Computed values

With r²SCAN, we obtain for SiS₂ [No. 43] a highest zone-centre vibration of the computed cell of 601.2 cm⁻¹.
Calculations on HfSnPtSe5S [P1] with r²SCAN+rVV10 yield a highest zone-centre vibration of the computed cell of 332.5 cm⁻¹.
With r²SCAN+D3(BJ), we obtain for Zn2TeCl2 [C2/m] (remark: doubtful: the cells may differ in a second way, such as a distortion that only some of them made, so their differences needn't come from the stated change) a highest zone-centre vibration of the computed cell of 285.1 cm⁻¹.
Calculations on BeZnI₃Br [No. 1] with r²SCAN+D3(BJ) yield a highest zone-centre vibration of the computed cell of 461.9 cm⁻¹ and an energy of mixing from BeZnI4 and BeZnBr4 in the I222 structure of 3.994 meV/atom.
Calculations on B3P2N [Cmcm] with GFN1-xTB (tight binding) yield a highest zone-centre vibration of the computed cell of 1104 cm⁻¹.
With r²SCAN, we obtain for Y6C3SeS2 [C2/m] a highest zone-centre vibration of the computed cell of 472.6 cm⁻¹ and an energy of mixing from Y2CS and Y2CSe in the R-3m structure of 4.882 meV/atom.
Calculations on Y₃InZn₂ [No. 123] with PET-MAD-S 1.6 (machine-learned potential) yield a highest zone-centre vibration of the computed cell of 172.0 cm⁻¹.
With r²SCAN+D3(BJ), we obtain for LaCl [No. 12] (remark: doubtful: this method may have relaxed the cell to another structure than the given one) a highest zone-centre vibration of the computed cell of 242.1 cm⁻¹.
Calculations on ordered W₀.₅Mo₀.₅Te₂ [No. 187] with rVV10 yield a highest zone-centre vibration of the computed cell of 272.3 cm⁻¹.
With PET-OMat-S (machine-learned potential), we obtain for K2InCoO4 [Cm] a highest zone-centre vibration of the computed cell of 575.5 cm⁻¹.
With LDA, we obtain for ordered Cs₀.₅K₀.₅CuCdS₂ [No. 35] a highest zone-centre vibration of the computed cell of 414.9 cm⁻¹.
Calculations on ordered AgGaTe₀.₅Se₁.₅ [No. 5] with MACE-MPA-0 (machine-learned potential) yield a highest zone-centre vibration of the computed cell of 209.8 cm⁻¹.
Calculations on BaCaSb [No. 139] with GGA-PBEsol yield a highest zone-centre vibration of the computed cell of 217.3 cm⁻¹.
Calculations on ordered Mg₀.₇₅Hg₀.₂₅Te [No. 215] with GGA-PBEsol yield a highest zone-centre vibration of the computed cell of 263.5 cm⁻¹.
With BLYP, we obtain for Li3SbS4 [I-42m] a highest zone-centre vibration of the computed cell of 348.7 cm⁻¹.
With GGA-PBEsol, we obtain for In₂Ga₂Al₂SbAs₅ [No. 1] a highest zone-centre vibration of the computed cell of 351.6 cm⁻¹, an energy of mixing from InGaAlAs3 and InGaAlSb3 in the Cc structure of 6.204 meV/atom and a hole mass (harmonic mean over directions) of 0.082 m_e.
Calculations on BeMg₃Te₂S₂ [No. 8] with SevenNet-l3i5 (machine-learned potential) yield a highest zone-centre vibration of the computed cell of 400.2 cm⁻¹ and an energy of mixing from BeMg3Te4 and BeMg3S4 in the Cm structure of 59.17 meV/atom.
With r²SCAN, we obtain for Cd₂Hg₄Te₃SSe₂ [No. 1] a highest zone-centre vibration of the computed cell of 248.6 cm⁻¹ and an energy of mixing from CdHg2S2Se and CdHg2Te2Se in the Cmc21 structure of 8.072 meV/atom.
With r²SCAN, we obtain for SnGeSi6 [Cm] a highest zone-centre vibration of the computed cell of 505.9 cm⁻¹ and an energy of mixing from SnSi3 and GeSi3 in the C2/m structure of -0.131 meV/atom.
Calculations on Ta₅Ti₃C₄ [No. 8] with MACE-MPA-0 (machine-learned potential) yield a highest zone-centre vibration of the computed cell of 628.1 cm⁻¹.
With r²SCAN, we obtain for CaMgZnWO₆ [No. 146] a highest zone-centre vibration of the computed cell of 793.8 cm⁻¹ and an energy of mixing from CaZn2WO6 and CaMg2WO6 in the R3 structure of 9.262 meV/atom.
With r²SCAN, we obtain for ordered Cs₀.₅Rb₀.₅VN₂ [No. 216] a highest zone-centre vibration of the computed cell of 1061 cm⁻¹.
Calculations on Li₂TeI₄Br₂ [No. 5] with HSE06+D3 yield a highest zone-centre vibration of the computed cell of 256.8 cm⁻¹ and an energy of mixing from Li2TeI6 and Li2TeBr6 in the P-31m structure of 4.895 meV/atom.
Calculations on zinc-blende MgSe with r²SCAN yield a highest zone-centre vibration of the computed cell of 323.0 cm⁻¹.
With PET-MAD-S 1.6 (machine-learned potential), we obtain for AuCaSb [No. 216] a highest zone-centre vibration of the computed cell of 213.6 cm⁻¹.
With r²SCAN, we obtain for CaRh3SnGe [P-6m2] a highest zone-centre vibration of the computed cell of 303.9 cm⁻¹.
With r²SCAN, we obtain for NaLuS2 [R-3m] a highest zone-centre vibration of the computed cell of 290.1 cm⁻¹.
With MACE-MPA-0+D3(BJ) (machine-learned potential), we obtain for ScSeCl [No. 186] a highest zone-centre vibration of the computed cell of 321.4 cm⁻¹.
Calculations on ordered Sr₀.₅Ca₀.₅SnTe₁.₅S₀.₅ [No. 6] with GGA-PBEsol yield a highest zone-centre vibration of the computed cell of 202.4 cm⁻¹, an energy of mixing from SrCaSn2Te4 and SrCaSn2S4 in the P2/m structure of 32.28 meV/atom and a hole mass (harmonic mean over directions) of 0.320 m_e.
Calculations on ordered Mg₀.₂₅Zn₀.₅Cd₀.₂₅Te₀.₅Se₀.₅ [No. 6] with HSE yield a highest zone-centre vibration of the computed cell of 263.5 cm⁻¹.
Calculations on HfZr₂Se₃S₃ [No. 1] with rVV10 yield a highest zone-centre vibration of the computed cell of 293.2 cm⁻¹ and an energy of mixing from HfZr2Se6 and HfZr2S6 in the P-31m structure of 2.242 meV/atom.
Calculations on AgCNS [Cm] with HSE03 yield a highest zone-centre vibration of the computed cell of 2258 cm⁻¹.